{"compound": "Pt6Cu5Sn", "space_group": "Immm, #71", "method": "r²SCAN", "interband ε2 (3 eV)": 13, "interband ε2 (5 eV)": 5.8}
{"compound": "C18H38N4O7", "space_group": "C2", "method": "r2SCAN+rVV10", "bulk over shear modulus": 2.57, "longitudinal sound speed [km/s]": 3.98, "transverse sound speed [km/s]": 2.01, "mean sound speed [km/s]": 2.26, "Debye temperature [K]": 334, "minimum lattice thermal conductivity [W/(m K)]": 1.1}
{"compound": "atacamite-type Cd2(OH)3Cl", "method": "r2SCAN with spin–orbit coupling", "r2SCAN gap with the coupling [eV]": 2.67}
{"compound": "C14H11CrNO2", "space_group": "P-1, #2", "method": "r2SCAN+rVV10 shifted to the HSE06 gap", "refractive index at 589 nm (at 3° from c)": 1.91, "refractive index at 589 nm (along b)": 2.14, "refractive index at 589 nm (perpendicular to the bc plane)": 2.29}